Relaxed structures from a DFT study of CH2 adsorbed on Mo(110) precovered with 6.2 Br per nm²

They can include metastable forms and reference structures, such as a clean host or a free molecule. Learned potentials proposed many of the starting structures, and made any amorphous part.

A slab (Br7CH2Mo64), relaxed in rev-vdW-DF2 with the first 32 atoms held:
74
Lattice="10.9074 0 0 -3.6358 10.2836 0 0 0 22.5" pbc="T T F"
Mo 0 0 6
Mo 2.727 0 6
Mo 5.454 0 6
Mo 8.181 0 6
Mo -0.909 2.571 6
Mo 1.818 2.571 6
Mo 4.545 2.571 6
Mo 7.272 2.571 6
Mo -1.818 5.142 6
Mo 0.909 5.142 6
Mo 3.636 5.142 6
Mo 6.363 5.142 6
Mo -2.727 7.713 6
Mo 0 7.713 6
Mo 2.727 7.713 6
Mo 5.454 7.713 6
Mo 0.909 1.285 8.226
Mo 3.636 1.285 8.226
Mo 6.363 1.285 8.226
Mo 9.089 1.285 8.226
Mo 0 3.856 8.226
Mo 2.727 3.856 8.226
Mo 5.454 3.856 8.226
Mo 8.181 3.856 8.226
Mo -0.909 6.427 8.226
Mo 1.818 6.427 8.226
Mo 4.545 6.427 8.226
Mo 7.272 6.427 8.226
Mo -1.818 8.998 8.226
Mo 0.909 8.998 8.226
Mo 3.636 8.998 8.226
Mo 6.363 8.998 8.226
Mo 1.806 2.595 10.425
Mo 7.288 2.559 10.447
Mo 5.427 7.716 10.425
Mo 2.728 0.003 10.48
Mo 5.44 0.008 10.456
Mo 8.176 -0.001 10.474
Mo -0.91 2.576 10.474
Mo 4.546 2.568 10.483
Mo 0.904 5.144 10.471
Mo 3.651 5.131 10.462
Mo 6.366 5.141 10.483
Mo 9.077 5.152 10.456
Mo 0.019 7.699 10.451
Mo 2.724 7.716 10.471
Mo 8.179 7.711 10.48
Mo -3.626 10.277 10.452
Mo 9.108 1.273 12.539
Mo 5.512 3.815 12.545
Mo 1.857 6.4 12.542
Mo 3.573 1.319 12.562
Mo -0.045 3.883 12.563
Mo 7.22 6.476 12.562
Mo -1.763 8.96 12.577
Mo 3.596 9.031 12.563
Mo 0.94 1.273 12.729
Mo 2.697 3.83 12.732
Mo 8.195 3.855 12.75
Mo 4.559 6.464 12.731
Mo 6.385 8.973 12.729
Mo 6.368 1.272 12.75
Mo -0.913 6.43 12.756
Mo 0.905 9.002 12.756
C -3.064 9.879 14.105
H -2.167 9.244 14.494
Br 4.375 4.619 14.745
Br 4.669 0.552 14.797
Br 8.041 2.026 14.803
Br 1.03 3.034 14.798
Br 8.308 5.697 14.797
Br 0.807 7.142 14.796
Br 4.755 8.301 14.799
H -3.501 10.189 15.067

A slab (Br7CH2Mo64), relaxed in rev-vdW-DF2 with the first 32 atoms held:
74
Lattice="10.9074 0 0 -3.6358 10.2836 0 0 0 22.5" pbc="T T F"
Mo 0 0 6
Mo 2.727 0 6
Mo 5.454 0 6
Mo 8.181 0 6
Mo -0.909 2.571 6
Mo 1.818 2.571 6
Mo 4.545 2.571 6
Mo 7.272 2.571 6
Mo -1.818 5.142 6
Mo 0.909 5.142 6
Mo 3.636 5.142 6
Mo 6.363 5.142 6
Mo -2.727 7.713 6
Mo 0 7.713 6
Mo 2.727 7.713 6
Mo 5.454 7.713 6
Mo 0.909 1.285 8.226
Mo 3.636 1.285 8.226
Mo 6.363 1.285 8.226
Mo 9.089 1.285 8.226
Mo 0 3.856 8.226
Mo 2.727 3.856 8.226
Mo 5.454 3.856 8.226
Mo 8.181 3.856 8.226
Mo -0.909 6.427 8.226
Mo 1.818 6.427 8.226
Mo 4.545 6.427 8.226
Mo 7.272 6.427 8.226
Mo -1.818 8.998 8.226
Mo 0.909 8.998 8.226
Mo 3.636 8.998 8.226
Mo 6.363 8.998 8.226
Mo 1.835 2.558 10.447
Mo 7.258 2.58 10.428
Mo -1.792 5.165 10.405
Mo -0.013 7.724 10.448
Mo 5.473 7.701 10.446
Mo 1.803 10.255 10.409
Mo 2.716 0.004 10.469
Mo 8.18 0.001 10.497
Mo 10.879 0.021 10.472
Mo -0.909 2.575 10.498
Mo 4.55 2.569 10.488
Mo 0.922 5.139 10.482
Mo 3.642 5.136 10.48
Mo 6.367 5.14 10.484
Mo -2.732 7.725 10.467
Mo 2.735 7.696 10.476
Mo -1.865 9.037 12.535
Mo 3.653 1.262 12.567
Mo 8.954 1.372 12.613
Mo 0.093 3.821 12.58
Mo 5.555 3.822 12.61
Mo 7.303 6.428 12.566
Mo 1.773 6.456 12.559
Mo 3.698 8.913 12.573
Mo 6.273 1.121 12.675
Mo 0.879 1.305 12.746
Mo 2.743 3.836 12.736
Mo 8.255 4 12.674
Mo -0.922 6.419 12.72
Mo 4.572 6.4 12.742
Mo 0.905 8.999 12.714
Mo 6.325 9.013 12.744
C 7.228 2.644 13.943
H 6.051 2.546 14.161
Br -0.754 8.243 14.746
Br 10.146 0.534 14.79
Br 2.592 2.009 14.816
Br -1.052 4.615 14.796
Br 2.877 5.676 14.775
Br 6.243 7.158 14.814
Br 2.58 9.714 14.802
H 7.576 2.616 14.989

A slab (Br7CH2Mo64), relaxed in rev-vdW-DF2 with the first 32 atoms held:
74
Lattice="10.9074 0 0 -3.6358 10.2836 0 0 0 22.5" pbc="T T F"
Mo 0 0 6
Mo 2.727 0 6
Mo 5.454 0 6
Mo 8.181 0 6
Mo -0.909 2.571 6
Mo 1.818 2.571 6
Mo 4.545 2.571 6
Mo 7.272 2.571 6
Mo -1.818 5.142 6
Mo 0.909 5.142 6
Mo 3.636 5.142 6
Mo 6.363 5.142 6
Mo -2.727 7.713 6
Mo 0 7.713 6
Mo 2.727 7.713 6
Mo 5.454 7.713 6
Mo 0.909 1.285 8.226
Mo 3.636 1.285 8.226
Mo 6.363 1.285 8.226
Mo 9.089 1.285 8.226
Mo 0 3.856 8.226
Mo 2.727 3.856 8.226
Mo 5.454 3.856 8.226
Mo 8.181 3.856 8.226
Mo -0.909 6.427 8.226
Mo 1.818 6.427 8.226
Mo 4.545 6.427 8.226
Mo 7.272 6.427 8.226
Mo -1.818 8.998 8.226
Mo 0.909 8.998 8.226
Mo 3.636 8.998 8.226
Mo 6.363 8.998 8.226
Mo 4.558 2.559 10.437
Mo 9.971 2.579 10.43
Mo -1.807 5.157 10.441
Mo 6.385 5.175 10.409
Mo -2.703 7.704 10.44
Mo 2.706 7.724 10.447
Mo -0.924 10.257 10.41
Mo 5.452 0.006 10.5
Mo 8.16 0.02 10.511
Mo 10.892 0.002 10.472
Mo 1.822 2.558 10.488
Mo 7.262 2.582 10.491
Mo 0.923 5.125 10.459
Mo 3.637 5.146 10.494
Mo 0.011 7.707 10.472
Mo 5.446 7.724 10.468
Mo -0.885 6.399 12.542
Mo 6.419 8.933 12.543
Mo 0.757 1.339 12.584
Mo 2.854 3.763 12.625
Mo 8.237 3.838 12.584
Mo 0.026 3.862 12.64
Mo 4.462 6.514 12.597
Mo 0.893 8.996 12.588
Mo 3.497 1.12 12.668
Mo 6.255 1.458 12.704
Mo 5.532 4.048 12.652
Mo 1.842 6.387 12.741
Mo 7.268 6.399 12.706
Mo -1.811 8.994 12.708
Mo 3.621 8.991 12.729
Mo 9.073 1.264 12.751
C 4.512 2.638 13.892
H 4.823 1.47 14.125
Br 1.912 0.527 14.78
Br 7.882 2.497 14.812
Br 1.482 4.541 14.774
Br 5.615 5.714 14.802
Br -1.979 7.184 14.756
Br 1.949 8.201 14.815
Br 5.36 9.591 14.786
H 4.426 2.931 14.953
